First-principles data

DFT (PBEsol) gives the [1-10] step on the (110) surface of AlNi in No. 221 (single-height unreconstructed steps separated by 14.3 Å terraces on (5 5 -1), edge termination ranked second in stability by PBEsol at the centre of the chemical potential window, lowest coordination number 7 on Ni, 0.5 Al atoms missing per period with respect to bulk and terraces) (remark: the same calculation in r2SCAN+rVV10 missed its lab check) an E_step per period (μ halfway between the pure-element limits) of 896 meV, a ledge energy per unit length at the centre of the chemical potential window set by the pure elements of 221.3 meV/Å, a step formation energy per period in the Ni-rich limit (μ_Ni of pure Ni) of 556 meV and a step formation energy per period in the Al-rich limit (μ_Al of pure Al) of 1236 meV.

RPBE predicts that a regular Si-Si bond site near the interface in model 3 of the SiO2/Si(001) stack (1.6 Å into the Si from interface 1, total charge 0, reaction: Si-Si + H2O → Si-OH + H-Si) (remark: one path at one site in one model; may include a change elsewhere in the stack; not checked against measurements) has a forward activation energy of 2.95 eV, a reverse reaction barrier of 3.08 eV and an EFS − EIS of -0.13 eV.

ωB97X-D3(BJ) predicts that Ni(CO)3 + Si2H6 → Ni(SiH3)2(CO)3 (gas phase, oxidative addition) has a q_Hirshfeld(Ni) in the first reactant of -0.04 e, a Si-Si bond length (reacting bond, second reactant) of 2.33 Å, a bond order (Mayer) of the second reactant's Si-Si bond involved in the reaction of 0.95 and a Hirshfeld stockholder charge on the Si atom where the second reactant reacts of 0.2 e.

harmonic transition-state theory on r²SCAN+rVV10//rev-vdW-DF2 predicts that CH2C(O)CHC(O)O* → CH2C(O)CHCO* + O* on Cu(111) (remark: the same calculation in rev-vdW-DF2 missed its lab check on barriers) has a log10 of the forward rate constant in s⁻¹ at 200 °C of -0.1, a log10 of the forward rate constant in s⁻¹ at 300 °C of 2.4, a log10 of the forward rate constant in s⁻¹ at 400 °C of 4.1 and a log10 of the site-normalized backward rate constant in s⁻¹ at unit coverages, 300 °C of 10.8.